Calculated properties

CN adsorbed on Ru(101̄1) (0.93 nm² cell) was studied in optB88-vdW//rev-vdW-DF2, where its average formation energy per adsorbate at a coverage of 1.1 nm⁻², relative to gas-phase CH₄, NH₃ and H₂ equals 1.13 eV, its average formation energy per adsorbate at a coverage of 2.2 nm⁻², relative to gas-phase CH₄, NH₃ and H₂ equals 1.14 eV, its average formation energy per adsorbate at a coverage of 3.2 nm⁻², relative to gas-phase CH₄, NH₃ and H₂ equals 1.19 eV, its average formation energy per adsorbate at a coverage of 4.3 nm⁻², relative to gas-phase CH₄, NH₃ and H₂ equals 1.29 eV, its average formation energy per adsorbate at a coverage of 5.4 nm⁻², relative to gas-phase CH₄, NH₃ and H₂ equals 1.46 eV and its average formation energy per adsorbate at a coverage of 7.6 nm⁻², relative to gas-phase CH₄, NH₃ and H₂ equals 1.72 eV.
Within optB88-vdW//rev-vdW-DF2, an adlayer of NH2 on Mo/Si-terminated tetragonal MoSi2(110) (1.25 nm² cell) (remark: not checked against measurements) is found to have a mean formation energy per adsorbate at 0.8 per nm², against NH₃(g) and H₂(g) of -0.91 eV, a mean formation energy per adsorbate at 3.2 per nm², against NH₃(g) and H₂(g) of -0.78 eV, a mean formation energy per adsorbate at 5.6 per nm², against NH₃(g) and H₂(g) of -0.68 eV, a mean formation energy per adsorbate at 7.2 per nm², against NH₃(g) and H₂(g) of -0.63 eV and a mean formation energy per adsorbate at 8.8 per nm², against NH₃(g) and H₂(g) of -0.57 eV.
Within RPBE//rev-vdW-DF2, an adlayer of MoCp on Mo(321) (1.67 nm² cell) (remark: not checked against measurements; a forced packing, past saturation) is found to have a mean energy of formation per adsorbate from Mo(s), CH₄(g) and H₂(g) at 4.8 per nm² of 6.78 eV.
Within rev-vdW-DF2, an overlayer of Cl atoms on C49-TiSi₂(021) (Si termination, a < c < b) (1.36 nm² cell) (remark: not checked against measurements; the surface itself rearranges; may be far too high, as forms that rebuild the surface were set aside) is found to have an adlayer formation energy per adsorbate at 12.5/nm², with gas-phase Cl₂ as the reference state of -1.70 eV.